Relaxed structures from a DFT study of randomly placed Zn atoms on Mo sites in Mo (Im-3m); 12.0 per 100 lattice sites

They can include metastable forms, forms that only their symmetry keeps from distorting, and reference structures, such as a clean host or a free molecule. Many lattices were held, and may come from another functional. Learned potentials proposed many of the starting structures, and made any amorphous part.

A periodic cell (176 Mo and 24 Zn atoms), relaxed in PBEsol with the lattice free:
200
Lattice="-3.0929 -6.2147 -12.4631 3.0982 -12.4152 6.2232 -13.9778 -1.551 4.6873" pbc="T T T"
Mo -3.109 -6.207 -12.432
Mo -4.652 -7.755 -10.962
Mo -3.102 -9.324 -9.353
Mo -6.198 -9.315 -9.331
Mo -6.215 -6.205 -9.347
Mo -3.139 -6.203 -9.307
Zn -1.507 -13.969 -7.774
Mo -7.706 -10.865 -7.773
Mo -4.643 -10.91 -7.78
Mo -1.564 -10.851 -7.831
Mo -13.961 -7.804 -7.772
Mo -10.902 -7.766 -7.799
Mo -4.598 -7.784 -7.808
Mo -7.729 -7.74 -7.807
Mo -4.656 -4.66 -7.785
Zn -1.53 -7.739 -7.732
Mo -9.368 -12.425 -6.281
Mo -6.285 -15.54 -6.212
Mo -3.104 -15.531 -6.215
Zn -12.42 -12.412 -6.196
Mo -6.23 -12.4 -6.226
Mo -3.104 -12.414 -6.217
Mo -12.357 -9.381 -6.213
Mo -15.511 -9.263 -6.169
Zn -9.316 -9.335 -6.249
Mo -6.256 -9.307 -6.217
Mo -3.133 -9.326 -6.214
Mo -9.335 -6.269 -6.228
Mo -12.47 -6.245 -6.234
Mo -6.204 -6.211 -6.232
Mo -3.089 -6.169 -6.158
Mo -7.759 -17.08 -4.671
Mo -4.646 -17.077 -4.677
Mo -1.495 -17.071 -4.673
Mo -4.664 -13.97 -4.717
Mo -1.576 -13.986 -4.731
Mo -7.752 -13.95 -4.657
Mo -4.646 -10.871 -4.666
Mo -1.573 -10.893 -4.704
Mo -13.975 -10.846 -4.651
Mo -10.883 -7.769 -4.66
Mo -4.657 -7.772 -4.7
Mo -1.504 -7.84 -4.691
Mo -7.741 -4.684 -4.686
Mo -4.663 -4.649 -4.686
Mo -1.533 -4.635 -4.705
Mo -13.946 -13.987 -4.627
Mo -10.828 -13.956 -4.647
Mo -10.849 -10.873 -4.622
Mo -7.744 -10.889 -4.646
Mo -13.926 -7.768 -4.624
Mo -7.753 -7.758 -4.64
Mo -9.376 -18.602 -3.158
Mo -12.401 -12.454 -3.188
Mo -15.542 -6.224 -3.169
Mo -6.238 -18.654 -3.139
Mo -12.378 -15.621 -3.135
Zn -9.324 -15.529 -3.06
Mo -6.267 -15.535 -3.098
Mo -3.13 -15.523 -3.124
Mo -0.033 -15.442 -3.098
Mo -9.303 -12.468 -3.11
Mo -6.189 -12.425 -3.11
Mo -3.07 -12.401 -3.101
Zn 0.025 -12.431 -3.135
Mo -12.427 -9.358 -3.083
Mo -0.005 -9.41 -3.108
Mo -9.315 -9.311 -3.148
Mo -6.203 -9.309 -3.094
Mo -3.096 -9.262 -3.118
Mo -12.403 -6.21 -3.107
Mo -9.286 -6.174 -3.09
Mo -6.154 -6.189 -3.098
Zn -3.057 -6.222 -3.122
Mo -3.139 -3.17 -3.113
Mo -6.258 -3.064 -3.109
Mo -4.667 -17.07 -1.566
Zn -13.949 -14.002 -1.599
Mo -4.656 -13.971 -1.584
Mo -1.575 -13.98 -1.562
Mo -13.986 -10.987 -1.558
Mo -10.865 -10.881 -1.554
Mo -4.643 -10.869 -1.558
Mo -1.565 -10.849 -1.579
Zn -13.981 -7.779 -1.559
Mo -10.877 -7.766 -1.583
Mo -4.657 -7.776 -1.552
Mo -4.672 -4.637 -1.552
Mo -1.49 -4.592 -1.557
Zn -1.575 -1.55 -1.559
Mo -13.976 -17.058 -1.52
Mo -10.864 -17.107 -1.51
Mo -7.758 -17.108 -1.546
Mo -10.942 -13.968 -1.53
Mo -7.747 -13.949 -1.526
Mo -7.764 -10.861 -1.542
Mo -7.772 -7.753 -1.544
Mo -1.433 -7.775 -1.545
Mo -13.973 -4.685 -1.539
Mo -10.886 -4.682 -1.534
Mo -7.742 -4.682 -1.54
Mo -12.398 -15.594 0
Mo -9.312 -15.53 -0.04
Mo -6.201 -15.536 0.04
Mo -3.103 -15.521 -0.01
Mo 0.001 -15.456 -0.004
Mo -12.382 -12.368 -0.02
Mo -9.314 -12.415 0.016
Mo -6.198 -12.409 0.008
Mo -3.075 -12.4 0.047
Zn 0.031 -12.404 0.006
Mo 0.027 -9.397 0.022
Zn -12.491 -9.328 -0.045
Mo -9.344 -9.317 -0.022
Mo -6.216 -9.313 0.017
Mo -3.089 -9.258 -0.016
Mo -12.405 -6.229 0.025
Mo -6.16 -6.215 0.05
Zn -3.063 -6.208 0.017
Mo -0.063 -6.221 0.012
Mo -3.118 -3.159 0.023
Mo -9.319 -3.061 -0.045
Mo -6.219 -3.098 0.009
Mo 0.024 -3.122 0.019
Zn -12.433 -18.639 0.06
Mo -9.296 -6.194 0.059
Mo -7.78 -17.094 1.534
Mo -4.668 -13.963 1.509
Mo -7.801 -13.947 1.548
Mo -4.674 -10.859 1.542
Mo -1.549 -10.821 1.534
Mo -14.058 -7.764 1.538
Mo -10.927 -7.777 1.51
Mo -7.763 -7.784 1.533
Mo -10.913 -4.641 1.541
Mo -7.765 -4.629 1.528
Mo -4.654 -4.607 1.55
Mo -10.855 -17.066 1.591
Mo -10.936 -13.984 1.557
Mo -1.541 -13.996 1.552
Mo 1.57 -13.979 1.609
Mo -10.836 -10.88 1.581
Mo -7.761 -10.855 1.57
Mo -4.642 -7.807 1.566
Mo -1.507 -7.766 1.621
Mo -13.959 -4.676 1.57
Mo -1.502 -4.627 1.589
Mo -7.766 -1.565 1.605
Mo -4.668 -1.539 1.562
Mo -12.373 -15.539 3.135
Mo -9.274 -15.505 3.099
Zn -6.219 -15.513 3.117
Mo -12.378 -12.378 3.088
Mo -9.309 -12.394 3.115
Zn -3.09 -12.418 3.129
Mo -0.082 -12.412 3.069
Mo -3.128 -9.383 3.091
Mo -0.002 -9.339 3.119
Mo -9.338 -9.218 3.095
Mo -12.37 -6.243 3.139
Zn -9.394 -6.221 3.062
Zn -6.169 -6.207 3.108
Mo -3.165 -6.204 3.051
Mo -0.008 -6.195 3.113
Mo -12.488 -3.066 3.131
Mo -9.347 -3.145 3.104
Mo -6.17 -12.438 3.157
Zn -12.431 -9.333 3.154
Mo -6.226 -9.264 3.178
Mo -6.217 -3.162 3.169
Mo -7.848 -10.83 4.632
Mo -4.668 -10.836 4.647
Mo -7.812 -7.72 4.622
Mo -7.818 -4.671 4.627
Mo -10.927 -13.951 4.674
Mo -7.84 -13.962 4.667
Mo -4.613 -14.006 4.709
Mo -1.476 -13.964 4.696
Mo 1.618 -10.853 4.673
Zn -10.849 -10.816 4.695
Mo -1.519 -10.793 4.675
Mo -10.912 -7.781 4.731
Zn -1.609 -7.771 4.661
Mo -4.562 -7.737 4.69
Mo -10.893 -4.628 4.679
Mo -9.325 -15.512 6.218
Zn -6.236 -12.436 6.208
Mo -3.167 -12.415 6.194
Mo -0.047 -12.405 6.237
Zn -6.222 -9.255 6.168
Mo -9.247 -9.229 6.232
Mo -12.354 -6.184 6.241
Mo -12.378 -12.39 6.278
Mo -9.243 -12.411 6.288
Mo -12.422 -9.279 6.276
Mo -10.91 -13.971 7.746
Mo -10.876 -10.839 7.721
Mo -7.772 -10.812 7.75
Mo -7.773 -14.018 7.809
Zn -9.333 -12.399 9.314

A periodic cell (176 Mo and 24 Zn atoms), relaxed in PBEsol with the lattice free:
200
Lattice="0.0019 -6.22 -12.4395 -12.4504 -6.2161 3.1098 -6.2207 12.4267 -6.2123" pbc="T T T"
Zn -7.781 4.629 -17.09
Mo -15.545 0.034 -15.558
Mo -12.49 3.111 -15.563
Mo -12.451 0.005 -15.528
Mo -9.351 3.078 -15.485
Mo -6.161 3.063 -15.539
Mo -6.223 6.216 -15.495
Mo -7.777 4.634 -14.087
Mo -10.887 -1.581 -14.025
Mo -17.177 -1.542 -14.003
Mo -13.999 -1.545 -14.008
Mo -4.651 -1.545 -13.957
Mo -17.118 1.534 -13.973
Mo -13.988 1.545 -13.967
Mo -10.9 1.541 -14.006
Mo -7.757 1.517 -13.984
Mo -4.677 1.537 -13.978
Mo -10.91 4.715 -13.991
Mo -4.669 4.666 -13.989
Mo -7.788 -1.556 -13.95
Mo -15.548 3.11 -12.478
Mo -12.411 3.114 -12.45
Mo -15.546 -6.193 -12.43
Zn -6.204 -6.224 -12.424
Mo -6.217 -3.164 -12.43
Zn -15.551 -3.11 -12.43
Mo -12.497 -3.115 -12.432
Mo -9.355 -3.117 -12.379
Mo -3.085 -3.118 -12.439
Mo -15.555 -0.051 -12.44
Mo -12.443 -0.003 -12.43
Mo -9.33 0.026 -12.443
Mo -6.214 -0.017 -12.417
Mo -3.119 -0.033 -12.444
Zn -9.328 3.123 -12.434
Mo -6.282 3.142 -12.423
Mo -9.272 6.125 -12.419
Zn -6.245 6.208 -12.441
Mo -6.201 9.263 -12.426
Mo -14.007 -7.784 -10.861
Mo -10.911 -7.754 -10.912
Mo -7.759 -7.769 -10.859
Mo -4.605 -7.821 -10.874
Mo -10.895 -4.676 -10.898
Mo -1.543 -4.691 -10.887
Mo -7.785 -4.639 -10.856
Mo -7.776 -1.569 -10.853
Mo -10.898 -1.548 -10.915
Mo -4.653 -1.541 -10.856
Mo -10.918 1.532 -10.867
Mo -7.746 1.515 -10.863
Mo -4.617 1.541 -10.887
Mo -17.118 1.568 -10.891
Mo -14.012 1.565 -10.881
Mo -4.601 4.631 -10.861
Mo -7.793 7.773 -10.861
Mo -13.988 -4.688 -10.823
Mo -4.602 -4.655 -10.834
Mo -13.984 -1.532 -10.823
Mo -1.56 -1.547 -10.842
Mo -7.759 4.643 -10.836
Mo -14.028 4.669 -10.83
Mo -10.915 4.66 -10.816
Mo -12.436 -6.253 -9.355
Mo -6.244 -6.21 -9.403
Mo -15.607 -3.115 -9.401
Mo -12.372 -3.108 -9.359
Mo -3.137 -3.111 -9.365
Mo -12.453 3.105 -9.363
Mo -9.324 3.081 -9.391
Mo -6.211 6.205 -9.356
Mo -12.439 6.305 -9.37
Mo -12.398 -9.321 -9.332
Zn -9.336 -9.318 -9.317
Mo -9.343 -6.22 -9.326
Mo -3.119 -6.219 -9.348
Zn -9.388 -3.107 -9.294
Mo -9.364 -0.053 -9.32
Mo -15.626 0.023 -9.345
Mo -12.45 0.033 -9.336
Mo -6.269 -0.025 -9.308
Mo -3.164 -0.001 -9.328
Mo -15.57 3.113 -9.344
Mo -6.22 3.079 -9.303
Mo -3.139 3.099 -9.301
Mo -9.309 6.225 -9.308
Mo -6.249 9.321 -9.321
Zn -6.14 -3.098 -9.237
Mo -10.914 -7.761 -7.755
Zn -14.009 -4.668 -7.786
Mo -10.962 -4.685 -7.762
Mo -7.763 -4.686 -7.783
Zn -4.65 -4.7 -7.767
Mo -1.622 -4.591 -7.78
Zn -1.545 -1.559 -7.764
Zn -14.016 -1.548 -7.795
Mo -10.967 -1.52 -7.756
Mo -7.78 1.532 -7.759
Mo -4.661 1.547 -7.79
Mo -14.01 1.574 -7.775
Mo -10.888 1.607 -7.768
Mo -7.792 4.62 -7.776
Mo -17.052 4.669 -7.767
Zn -14.012 4.691 -7.772
Zn -10.889 4.666 -7.794
Mo -4.679 4.652 -7.766
Mo -10.884 7.725 -7.78
Mo -7.763 7.755 -7.776
Mo -7.769 -7.75 -7.738
Mo -7.816 -1.559 -7.743
Zn -4.711 -1.527 -7.72
Mo -17.107 1.567 -7.748
Mo -9.357 -3.107 -6.286
Mo -12.447 -9.343 -6.241
Mo -12.419 -6.219 -6.218
Mo -9.323 -6.206 -6.222
Mo -6.238 -6.22 -6.246
Mo -6.254 -3.155 -6.192
Mo -12.447 -3.098 -6.2
Mo -3.12 -3.111 -6.186
Zn -6.242 -0.055 -6.19
Mo -15.558 0.016 -6.197
Mo -12.409 0.024 -6.202
Mo -9.306 0.012 -6.212
Mo -3.132 0.04 -6.193
Mo -15.592 3.128 -6.182
Mo -12.457 3.084 -6.206
Mo -9.296 3.094 -6.228
Mo -6.191 3.052 -6.171
Mo -3.088 3.111 -6.215
Zn -9.374 6.157 -6.216
Mo -6.269 6.193 -6.222
Mo -15.56 6.3 -6.202
Mo -12.432 6.283 -6.199
Mo -9.354 9.253 -6.218
Mo -6.212 9.3 -6.225
Mo -10.94 -7.766 -4.66
Mo -13.999 -4.709 -4.704
Mo -4.663 -4.686 -4.745
Mo -10.898 -4.648 -4.689
Mo -7.791 -4.645 -4.715
Mo -14.005 -1.563 -4.71
Mo -4.617 -1.574 -4.704
Mo -1.536 -1.553 -4.698
Mo -10.88 -1.509 -4.659
Mo -17.105 1.549 -4.653
Mo -7.825 1.527 -4.674
Mo -4.631 1.527 -4.683
Mo -14.007 1.556 -4.663
Mo -1.563 1.555 -4.675
Mo -17.098 4.65 -4.663
Mo -13.955 4.66 -4.707
Mo -7.806 4.657 -4.659
Mo -4.635 4.663 -4.68
Mo -10.916 7.743 -4.675
Mo -4.677 7.741 -4.672
Mo -13.968 7.757 -4.662
Zn -7.759 -1.599 -4.619
Mo -10.901 1.62 -4.648
Zn -10.88 4.647 -4.645
Mo -7.783 7.801 -4.638
Mo -12.439 -6.207 -3.083
Mo -9.349 -6.144 -3.131
Mo -12.428 -3.127 -3.13
Zn -9.352 -3.102 -3.124
Zn -6.207 -3.111 -3.129
Mo -3.172 -3.113 -3.115
Mo -15.571 -0.008 -3.104
Mo -12.438 -0.005 -3.127
Mo -9.322 0.015 -3.118
Mo -3.097 -0.015 -3.107
Mo -15.552 3.111 -3.056
Mo -12.444 3.093 -3.082
Mo -9.266 3.1 -3.065
Zn -6.218 3.096 -3.111
Mo -3.14 3.115 -3.109
Mo -6.217 6.136 -3.093
Mo -9.327 6.228 -3.121
Mo -6.2 0.026 -3.038
Mo -10.945 -4.666 -1.569
Mo -7.769 -4.726 -1.55
Mo -13.951 -1.563 -1.565
Zn -10.829 -1.618 -1.558
Mo -4.642 -1.567 -1.572
Mo -7.823 -1.507 -1.615
Mo -13.986 1.533 -1.55
Mo -1.556 1.55 -1.559
Mo -1.55 -1.558 -1.535
Mo -10.891 1.511 -1.538
Mo -7.809 1.565 -1.528
Mo -4.62 1.555 -1.549
Mo -6.269 -3.029 -0.07
Mo -12.444 -6.218 0
Mo -12.455 -3.123 0.007
Zn -9.323 -3.108 -0.016
Mo -12.424 -0.004 -0.003
Mo -9.253 -0.026 -0.006
Mo -3.164 -0.007 -0.009
Mo -10.917 -4.685 1.563
Mo -12.45 -6.203 3.093

A periodic cell (176 Mo and 24 Zn atoms), relaxed in PBEsol with the lattice free:
200
Lattice="-0.0059 12.4308 6.2114 -0.0041 6.2231 -12.4381 -15.546 0.008 -0.0011" pbc="T T T"
Zn -12.451 6.245 -12.382
Mo -9.39 6.229 -12.436
Zn -13.982 7.783 -10.901
Zn -7.734 7.831 -10.883
Mo -4.651 7.763 -10.861
Mo -1.526 7.777 -10.877
Mo -10.833 7.784 -10.803
Mo -12.43 6.185 -9.354
Mo -3.126 9.311 -9.353
Mo -9.309 6.222 -9.327
Mo -6.202 6.245 -9.327
Mo -3.106 6.222 -9.328
Mo -0.005 6.226 -9.334
Zn -6.235 9.35 -9.286
Mo -0.027 9.349 -9.311
Mo -12.446 9.381 -9.339
Mo -9.294 9.432 -9.331
Zn -9.323 12.449 -9.288
Mo -12.394 12.457 -9.278
Mo -13.968 4.692 -7.785
Mo -10.875 4.678 -7.765
Mo -7.765 4.668 -7.774
Mo -4.665 4.681 -7.793
Mo -1.576 4.684 -7.797
Mo -13.941 7.785 -7.831
Zn -10.882 7.807 -7.789
Mo -7.847 7.77 -7.783
Mo -10.893 10.837 -7.76
Mo -14.02 10.881 -7.777
Zn -4.679 10.899 -7.795
Mo -1.623 10.941 -7.783
Mo -4.73 13.924 -7.818
Zn -7.78 13.985 -7.794
Zn -1.6 14.027 -7.797
Mo -4.668 7.792 -7.746
Mo -1.541 7.797 -7.74
Mo -7.748 10.93 -7.696
Mo -14.024 13.998 -7.747
Mo -10.88 14.051 -7.731
Mo -15.533 12.417 -6.26
Mo -9.373 12.403 -6.266
Zn -3.13 15.506 -6.285
Mo -12.441 15.594 -6.269
Mo -12.512 3.134 -6.198
Mo -9.319 3.121 -6.192
Mo -6.221 3.123 -6.223
Mo -12.459 6.229 -6.217
Mo -9.317 6.211 -6.194
Mo -6.216 6.234 -6.224
Mo -3.132 6.201 -6.205
Mo -0.008 6.173 -6.24
Mo -15.542 9.333 -6.232
Mo -9.31 9.338 -6.193
Mo -6.227 9.318 -6.232
Mo -3.126 9.324 -6.228
Mo -12.46 9.393 -6.201
Mo -6.244 12.431 -6.202
Zn -12.441 12.493 -6.186
Mo -3.125 12.475 -6.172
Mo -9.327 15.586 -6.23
Mo -6.197 15.555 -6.192
Mo -0.052 15.592 -6.247
Mo -3.109 18.632 -6.208
Mo -4.667 4.611 -4.676
Mo -10.872 4.662 -4.653
Mo -7.765 4.684 -4.668
Mo -1.547 4.692 -4.678
Mo -14.047 7.797 -4.684
Mo -10.902 7.791 -4.719
Mo -7.775 7.781 -4.662
Mo -4.66 7.781 -4.658
Mo -1.566 10.834 -4.674
Mo -10.869 10.909 -4.654
Mo -4.671 10.89 -4.725
Zn -14.03 14.019 -4.694
Zn -10.88 13.989 -4.69
Mo -7.825 14.023 -4.719
Mo -4.678 13.992 -4.657
Mo -1.501 13.964 -4.692
Mo -10.888 17.044 -4.652
Mo -4.692 17.107 -4.687
Mo -1.574 17.103 -4.695
Mo -7.785 17.155 -4.667
Mo -13.966 4.684 -4.648
Zn -1.587 7.755 -4.639
Mo -14.01 10.921 -4.646
Mo -7.773 10.896 -4.638
Mo -14.028 17.058 -4.644
Mo -0.007 3.079 -3.162
Mo -3.13 15.551 -3.175
Mo -12.437 3.112 -3.11
Mo -9.337 3.114 -3.104
Mo -3.103 3.167 -3.111
Mo -12.449 6.224 -3.105
Mo -9.325 6.221 -3.091
Mo -6.2 6.196 -3.148
Zn -3.114 6.244 -3.112
Mo -0.013 6.191 -3.099
Mo -15.53 9.334 -3.091
Mo -12.437 9.315 -3.102
Mo -9.335 9.32 -3.108
Mo -6.227 9.342 -3.132
Mo -3.095 9.39 -3.087
Mo -12.46 12.394 -3.129
Mo -9.293 12.416 -3.119
Mo -0.037 12.427 -3.112
Mo -6.214 12.451 -3.107
Mo -3.124 12.454 -3.11
Mo -12.449 15.563 -3.133
Mo -9.307 15.569 -3.107
Mo -6.226 15.556 -3.114
Mo -0.033 15.565 -3.063
Mo -6.244 3.087 -3.03
Mo -4.602 1.548 -1.564
Mo -10.879 1.571 -1.552
Mo -1.553 1.552 -1.556
Mo -10.882 4.666 -1.553
Mo -7.79 4.659 -1.571
Mo -4.667 4.683 -1.558
Mo -13.985 7.777 -1.56
Mo -10.874 7.79 -1.568
Zn -4.63 7.762 -1.587
Mo -1.508 7.773 -1.578
Mo -13.99 10.889 -1.562
Mo -7.785 10.879 -1.554
Mo -4.691 10.886 -1.596
Mo -1.556 10.894 -1.573
Mo -13.942 13.989 -1.628
Mo -7.824 13.987 -1.579
Mo -1.575 13.974 -1.59
Mo -7.795 1.495 -1.528
Mo -14.016 1.574 -1.534
Mo -13.99 4.675 -1.545
Mo -1.55 4.659 -1.546
Mo -7.724 7.77 -1.546
Mo -10.891 10.933 -1.546
Zn -10.901 14.002 -1.538
Mo -4.687 14.001 -1.529
Mo -6.216 0.026 -0.031
Mo -12.407 3.095 -0.029
Mo -9.298 3.136 -0.011
Zn -6.22 3.083 -0.018
Mo -3.167 3.095 -0.014
Mo -0.032 3.12 -0.017
Mo -15.541 6.235 -0.005
Mo -12.435 6.215 0.018
Mo -6.205 6.164 -0.029
Mo -3.086 6.216 -0.033
Mo -12.455 9.329 -0.005
Mo -9.327 9.323 -0.014
Mo -6.2 9.317 0
Zn -3.134 9.292 -0.048
Mo -0.034 9.353 0.042
Mo -12.464 12.421 0.031
Mo -9.327 12.422 0.027
Mo -6.251 12.429 0.001
Mo -3.117 12.382 -0.028
Mo -0.015 12.486 -0.009
Zn -15.543 15.538 -0.027
Mo -3.058 15.531 -0.043
Mo -9.333 6.22 0.06
Mo -7.79 4.665 1.531
Mo -4.687 7.766 1.515
Mo -7.763 10.874 1.55
Mo -1.547 10.892 1.527
Mo -10.882 13.977 1.512
Mo -7.765 14.016 1.544
Mo -14.007 4.622 1.556
Mo -10.9 4.659 1.561
Mo -4.655 4.681 1.584
Mo -1.564 4.654 1.555
Mo -13.989 7.742 1.557
Mo -1.562 7.717 1.555
Mo -10.895 7.787 1.561
Mo -7.759 7.784 1.565
Mo -13.977 10.89 1.552
Mo -10.881 10.876 1.56
Mo -4.656 10.895 1.551
Mo -13.998 13.977 1.559
Zn -4.682 13.98 1.569
Mo -1.618 13.984 1.553
Mo -6.255 6.188 3.042
Mo -3.104 9.342 2.977
Mo -15.516 6.237 3.092
Mo -3.121 6.216 3.054
Mo -12.504 9.34 3.092
Mo -9.362 9.317 3.089
Mo -6.221 9.321 3.057
Zn -0.042 9.296 3.133
Mo -15.551 12.398 3.094
Mo -9.282 12.424 3.116
Zn -6.18 12.43 3.121
Mo -3.094 12.45 3.104
Mo -12.423 12.439 3.154
Zn -4.649 10.85 4.642
Mo -1.604 10.914 4.636
Mo -7.751 10.796 4.679
Mo -14.017 10.887 4.678
Mo -10.877 10.886 4.656
Mo -0.005 12.432 6.176
